First-principles data

Calculations on Re on Cd's site in zinc-blende CdTe in F-43m (net spin 4 μB at charge +1 and 5 μB at charge 0, in a metastable form at charge +1) with DD-r2SCAN (remark: such barriers missed their lab check, and real ones can be far lower) yield a classical thermal barrier for electron capture from the 1D configuration-coordinate model, starting charge state +1 of 0.43 eV, a nonradiative electron capture barrier in the Marcus approximation, charge state +1 before capture of 0.48 eV and a Marcus-theory energy barrier to hole capture, initial charge 0 of 0.11 eV.
With r2SCAN meta-GGA, we obtain for an O atom (bonded to 2 Ga and 2 Zn; to 1 Ga and 2 Zn without the defect; 3.21 Å from the defect) at interstitial H (charge -1; as a hydroxyl; nearest metals Zn at 2.2 Å, Zn at 2.4 Å, Ga at 2.4 Å, Zn at 2.7 Å and Zn at 2.8 Å) in amorphous indium gallium zinc oxide with an atomic ratio of In:Ga:Zn = 1:3:6 (remark: not checked against measurements; a learned potential made the glass; metals trap two of the electrons, and in HSE06 such forms are almost never as stable as charge +1; includes a lasting rearrangement of the glass; without the cell's charged background, about 0.2 eV higher per unit of positive charge; with the core hole its sign may differ) an initial-state O 1s binding energy relative to the average for oxygen in the defect-free film of 0.52 eV and a ΔEB(O 1s, initial state) with respect to the same site in the defect-free cell of 0.64 eV.
Calculations on Y on Mg's site in MgZn3Se4 in P-43m (an ordered alloy) with HSE06 hybrid DFT (remark: this method missed its lab check) yield a most positive stable charge state of 1 e and a minimum stable charge state of 0.00 e.
With r2SCAN meta-GGA, we obtain for an ordered alloy with Si on 1 of 16 Ge sites in Ge in Fd-3m (neutral Ge15Si cell of symmetry R3m, in tension along [111], other stresses relaxed) a bond length d of the most stretched Ge–Ge pair at a tensile strain of 0% of 2.462 angstrom, a bond length d of the most stretched Ge–Ge pair at a tensile strain of 1% of 2.478 angstrom, a bond length d of the most stretched Ge–Ge pair at a tensile strain of 2.5% of 2.504 angstrom, a bond length d of the most stretched Ge–Ge pair at a tensile strain of 5% of 2.550 angstrom, a bond length d of the most stretched Ge–Ge pair at a tensile strain of 7.5% of 2.601 angstrom and a bond length d of the most stretched Ge–Ge pair at a tensile strain of 10% of 2.658 angstrom.